Simulation summary

DD-PBE0 predicts that an O vacancy in amorphous In-Zn oxide (In:Zn = 1:2) (remark: a learned potential made the glass; not checked against measurements; only 12 of 28 sites gave a value; in r2SCAN it would probably ionise first at most sites; a larger cell would probably lower r2SCAN's barrier at most sites) has a σ(E_m,min) over sites, single vacancy hop, q = 0 of 0.75 eV.
r2SCAN+rVV10 predicts that a Ge3≡Ge• dangling bond near the Al₂O₃/Ge(001) interface (0.6 Å into the Ge from interface 2, the lower (001) face of Ge against Al2O3, total charge 0, reaction: Ge• + H2 → Ge-H + H) (remark: one path at one site in one model; the released atom ends up bonded, not free; an end point may not be fully relaxed; not checked against measurements) has an initial-state energy relative to the isolated neutral dangling bond and gas-phase H₂ of 0.07 eV, an E_TS − E(DB⁰) − E(H₂, gas) of 1.46 eV and an energy of the separated products relative to the separated reactants of 1.63 eV.
LAK on r2SCAN geometries gives an O atom (bonded to 3 In and 1 Zn; 3.98 Å from the defect) at interstitial H (charge +1; as a hydroxyl; nearest metals Zn at 2.5 Å, Ga at 2.6 Å, In at 2.6 Å, Zn at 2.9 Å and In at 3.1 Å) in InGaZnO₄ quenched into the amorphous state at 270 K ps⁻¹ (remark: such values missed their lab check; a learned potential made the glass) a NQCC C_Q for ¹⁷O of 2.40 MHz.
HISS predicts that V_O with 2 added F near the a-HfO₂/a-InGa₃Zn₂O₈ interface (0.1 Å into the amorphous HfO2 from interface 2) (remark: one site in one model; the defect moves or rebonds away from this site; a lower structure may be missing; not checked against measurements) has a reaction energy for defect passivation using F₂ molecules as source or sink of atoms, Fermi level at the middle of the amorphous InGa₃Zn₂O₈ band gap (exothermic negative) of -4.43 eV and a passivation reaction energy (negative if exothermic) from 2 HF, releasing H₂, Fermi level at mid-gap of amorphous InGa₃Zn₂O₈ of 1.65 eV.
rev-vdW-DF2 gives monolayer phosphorene (free-standing) containing Si_P a stable charge state at midgap Fermi level of 0.00 e.
PBEsol predicts that La3Pd4 in R-3 (r2SCAN structure) has a ⟨v_F⟩ of 3.21 ×10⁵ m/s.
RPBE ΔSCF on r2SCAN+rVV10 geometries predicts that a surface W atom (bonded to 2 H and 10 W; 0.1 Å above the adsorbate-free surface's top heavy atom) beside intact adsorbed H2 on bare W(110) slab (coverage 0.88 per nm²) (remark: its lab check passed, but had no case like this; partly dissociated, with a bond stretched by over 18%; at best metastable, as a reacted form is lower) has a W 4f7/2 core-electron binding energy (CEBE) from E_F on a scale anchored to one measured line of 31.02 eV and a W 4f7/2 core-level shift with respect to the substrate line of -0.37 eV.
HSE06-D3(BJ)//r2SCAN+rVV10 predicts that the reaction O-H* + Hf(OtBu)4 → O-Hf(OtBu)3* + tBuOH (Hf(OtBu)4 = tetrakis(tert-butoxo)hafnium) at a full inhibitor layer of butanethiol (bound by BuSH + OH* → C4H9S* + H2O; 3.3 per nm²), less one molecule per cell, on amorphous HfO2 with 6.7 OH per nm² (1.19 nm² cell) (remark: not checked against measurements; one patch of a glass that a learned potential made) has an energy of the adsorbed products relative to the separated reactants of -1.00 eV.
rev-vdW-DF2//r2SCAN+rVV10 predicts that EtOH adsorbed on bare β-Si3N4(0001) (coverage 0.67 per nm², reacted: split into C2H5O (on Si) and H (on N), 1 O-H bond opened) (remark: not checked against measurements; the surface is metastable, as it has a lower form; other products may be lower) has a reactive adsorption energy from the gas (negative if exothermic) of -3.73 eV.
r²SCAN gives Al₂Au in Fm-3m, No. 225 (fluorite-type structure, in tension along [111], other stresses relaxed) a lowest normal-mode frequency of a small supercell at tensile strain ε = 20% (centre-of-mass translations omitted, negative for an unstable mode) of 0.91 THz.
r2SCAN ΔSCF on r2SCAN+rVV10 geometries gives an F atom (bonded to W, and to Mg of the surface; one of 4 alike) of intact adsorbed WF6 on bare, unpassivated (100) MgO (coverage 0.71 per nm²) (remark: not checked against measurements; a bond of the surface opens) an initial-state contribution to the F 1s core-level shift relative to F bonded to W in gas-phase WF₆ of -1.83 eV.
harmonic transition-state theory on rev-vdW-DF2 gives Al(N(CH₃)₂)F₂* → Al(N(CH₃)₂)F* + F* on the Al/Co-terminated CoAl(110) surface (remark: this method missed its lab check on barriers; no saddle was found on the path) a decadic logarithm of the forward rate coefficient in s⁻¹ at 200 °C of 6.8, a decadic logarithm of the forward rate coefficient in s⁻¹ at 300 °C of 8.2, a decadic logarithm of the forward rate coefficient in s⁻¹ at 400 °C of 9.1, a lg(k_rev/s⁻¹) at 300 °C, site-normalised, unit coverages of 12.6 and a log10 of the reactive sticking probability at 300 °C of 0.0.
HSE06-D3(BJ)//r2SCAN+rVV10 with a CCSD(T) cluster correction predicts that the etch step (*O)3SiH + H2O(g) → (*O)3Si(OH) + H2(g) (H2O replacing H) on α-cristobalite SiO2(101) with 4.9 single silanols per nm² (1.63 nm² cell) (remark: not checked against measurements) has an energy of adsorption before reaction (negative = favourable) of -0.71 eV, a reaction energy ΔE_r (free reactants → free products) of -1.10 eV, a ΔE (separated reactants → adsorbed products) of -1.17 eV and a desorption energy of the gas-phase product of 0.07 eV.
ωB97M-V/SMD//B3LYP-D4 with no outer waters gives the aqueous species Ni(C₆H₄O₂)(OH)(H₂O)₃⁻ (octahedral, triplet, ligand bound by 2 phenolic O; ligand, in any protonation state: catecholate) an IAO-derived charge on the nickel atom of 1.36 e, an intrinsic atomic orbital charge on the catecholate ligand of -1.71 e, an IAO charge per coordinated H2O (avg.) of 0.03 e, an IAO charge on the hydroxide ligand of -0.75 e, a maximum hydrogen IAO charge of 0.427 e and a spin density condensed to the nickel atom of 1.76.
PBEsol on HSE06 geometries gives a Va_O center in rutile GeO₂ in P4₂/mnm, No. 136 (charge +1, spin 1/2, about C2v symmetry, nucleus: O with 3 Ge at 1.86 to 1.95 Å, 1.86 Å from the atom with the most spin) (remark: this charge is never the stable one) a ¹⁷O A_iso of -133 MHz, an anisotropic ¹⁷O hyperfine coupling constant b (A∥ = a + 2b) of -12.9 MHz, an e²qQ/h for ¹⁷O of 8.89 MHz and a ∫(ρ↑ − ρ↓) dV over the atom's Voronoi cell of 0.093 electrons.
ωB97M-V//ωB97X-D3(BJ) predicts that dissociative electron attachment to gas-phase WOI yielding WO⁻ + I (remark: not checked against measurements; includes a large, rough spin-orbit shift) has a 0 K thermochemical limit for the reaction of 1.95 eV.
rev-vdW-DF2 predicts that SiCl₂N(C(CH₃)(NCH(CH₃)₂))(CH(CH₃)₂)* on Co/Si-terminated CoSi(100) has a Bader charge on the adsorbate (net) of -0.32 e, a ΔΦ upon adsorption (1 adsorbate per 1.56 nm²) of -0.66 eV and a highest unscaled harmonic adsorbate frequency ω_max of 3103 cm^-1.
PBE0-D3(BJ)//ωB97X-D3(BJ) predicts that the gas-phase bond fission of WI₃ yielding WI₂ + I (remark: not checked against measurements) has an energy required to break the bond at T = 0 K of 3.10 eV.
r2SCAN with HSE06 band edges gives an Ag_Ge center in ordered Ge₀.₂₅Si₀.₇₅ in P-4m2, No. 115 (an ordered alloy) (remark: a further charge may be stable; this method missed its lab check) a most positive stable charge of 0.00 e and a lowest stable charge state of -1 e.
ωB97X-D3(BJ) predicts that gaseous AsH2(NCO) (name: (isocyanato)arsine) has an As partial atomic charge (Hirshfeld) of 0.25 e, a Hirshfeld net atomic charge on each hydrogen of -0.01 e and a Hirshfeld charge on the isocyanato ligand of -0.24 e.
r2SCAN+rVV10 gives MoOCl₄/RuAl(110), clean surface (coverage 1.00 per nm², intact) (remark: at best metastable, as a reacted form is lower in r2SCAN+rVV10) a deformation energy of the substrate of 0.81 eV, a ΔE_def of the adsorbate of 3.72 eV, a ΔE_int of the deformed adsorbate and slab of -8.80 eV, a non-local van der Waals contribution to the adsorption energy of -0.75 eV, a change in zero-point vibrational energy on adsorption of 0.00 eV and a highest harmonic ν̃ of the adsorbate of 558 cm^-1.
LC-ωPBE-D3(BJ)/SMD//B3LYP-D4 predicts that the aqueous Si(OSiH₃)(NH₂)₂-NHSiH₃ + HF + H₃O⁺ reaction (Si–N cleavage, silicon oxynitride cluster model) (3 further explicit waters, etchant at 1 mol/L, its parts already together, associative path) (remark: this method missed its lab check; probably overstates the barrier, as another protonated group would leave first; ωB97M-V's Si-N barriers are far below those from measured etch rates) has an overall free-energy barrier ΔG‡ (25 °C, largest climb from the reactants or any earlier minimum) of 30.2 kJ/mol and a log10 of the per-bond transition state theory rate in s⁻¹ at 25 °C with 1 M preformed etchant complex of 7.5.
LAK on r2SCAN geometries predicts that a Zn atom (neighbours O at 1.87, 1.92 and 2.00 Å; nearest metal In at 2.81 Å; 2.88 Å from the defect) at an O vacancy holding one H (charge 0; as H on metal; the missing O was bonded to 2 In and 1 Zn; nearest metals In at 2.3 Å, Zn at 2.5 Å, Zn at 2.6 Å, In at 2.7 Å and In at 2.8 Å) in a-InZnO (In:Zn = 1:5) (remark: a learned potential made the glass; the structure isn't a minimum in HSE06; this form is never the stable one in HSE06) has a s contribution to the local spin moment in the PAW sphere of 0.032 electrons, a p spin population ρ_p inside the atom's PAW sphere of 0.055 electrons and an atomic d spin population ρ_d within the PAW radius of 0.015 electrons.
transition-state theory on optB88-vdW//r2SCAN+rVV10 gives bis(ethylcyclopentadienyl)ruthenium adsorbed on a full inhibitor layer of butanethiol (bound by BuSH → C4H9S* + ½ H2; 6.1 per nm²) on Co(0001) (clean surface) (1.47 nm² cell, gas at 10 Pa) (remark: not checked against measurements; with estimated vibrations) a log₁₀ of the equilibrium fractional surface coverage of the undissociated molecule at 250 °C, reactions excluded of -8.6.
RPBE//rev-vdW-DF2 gives the reaction CH₃OH* + O* → CH₃O* + OH* on Ru(0001) precovered with 11.8 O per nm² (1.02 nm² cell) (remark: not checked against measurements) a ΔE_rxn (species adsorbed separately) of 0.09 eV.
r2SCAN+rVV10//rev-vdW-DF2 gives transfer of the CH₃C(O)CC(CH₃)O ligand from adsorbed Mo(CH₃C(O)CC(CH₃)O) to the Mo(110) surface, giving Mo* and CH₃C(O)CC(CH₃)O* (remark: this method puts whole depositions too far uphill) a ΔE_rxn (species adsorbed separately) of -0.32 eV.
r²SCAN predicts that an O atom (bonded to 2 In and 2 Zn; 3.76 Å from the defect) at interstitial H (charge +1; as a hydroxyl; nearest metals In at 2.6 Å, In at 2.7 Å, Ga at 2.9 Å, In at 3.0 Å and Ga at 3.1 Å) in amorphous mixed oxide of indium, gallium and zinc in the atomic proportions 3:1:2 (remark: not checked against measurements; a learned potential made the glass; without the cell's charged background, about 0.2 eV higher per unit of positive charge; with the core hole its sign may differ) has an initial-state ΔBE(O 1s) vs. the O mean in the defect-free film of 0.66 eV and an initial-state oxygen 1s core-electron binding energy minus that of the same atom without the defect of 0.08 eV.
rev-vdW-DF2 gives a fully strained (unrelaxed in-plane) epitaxial Pt layer on Ir(110) (remark: the same calculation in r2SCAN+rVV10 missed its lab check on wetting; the program warned about an electronic state) a −E_ads per atom for the first monolayer, relative to free atoms (positive = bound) of 6.43 eV.
RPBE + defect scattering theory predicts that a Ge_Si center in NiSi₂ in Fm-3m, No. 225 (remark: not checked against measurements; the real crystal may never be dilute in its defects; may not be converged with the cell's size) has a dilute-limit defect resistivity per at.% of 0.868 μΩ cm per at.%.
rev-vdW-DF2 gives Br₂MoO₂ in Cc, No. 9 (remark: not checked against measurements; has imaginary modes) a Gibbs free energy of formation at 200 °C in the harmonic approximation, from solid Mo, O₂ gas at 1 bar and Br₂ gas at 1 bar of -1.152 eV atom⁻¹, a Gibbs free energy of formation at 300 °C in the harmonic approximation, from solid Mo, O₂ gas at 1 bar and Br₂ gas at 1 bar of -1.086 eV atom⁻¹ and a Gibbs free energy of formation at 400 °C in the harmonic approximation, from solid Mo, O₂ gas at 1 bar and Br₂ gas at 1 bar of -1.022 eV atom⁻¹.
rev-vdW-DF2 gives the reaction Al(hfac)I* → AlI* + hfac* on Al-terminated θ-CuAl2(001) (hfac: hexafluoroacetylacetonate) (remark: the saddle has no imaginary mode on a rigid slab) an Al-O separation at the saddle point for the dissociating bond of 3.12 Å, a total net Bader charge of the adsorbed species in the TS geometry of -2.82 e and a ZPVE correction to the forward barrier height of 0.00 eV.
HSE06 gives an extra H atom at an interstitial site inside free-standing monolayer InSe (remark: one charge is never the lowest in HSE06 (negative U); such values missed their lab check) a (+/0) thermodynamic transition level above the valence band edge of 1.76 eV, a (+/0) thermodynamic transition level below the conduction band edge of 0.51 eV, a charge-state transition energy E(+1/0) on the absolute vacuum scale of -4.68 eV, a (0/−) thermodynamic transition level above the valence band edge of 1.44 eV, a (0/−) thermodynamic transition level below the conduction band edge of 0.83 eV and a charge-state transition energy E(0/-1) on the absolute vacuum scale of -5.00 eV.